Calculated properties

With r2SCAN meta-GGA, we obtain for AgLuTe2 [R-3m] a hole effective mass (harmonic mean over directions) of 0.240 mₑ.

With DFT (PBEsol), we obtain for Mn2AuSnS4 [I-42m] a magnetic moment per atom of 0.00 μ_B/atom.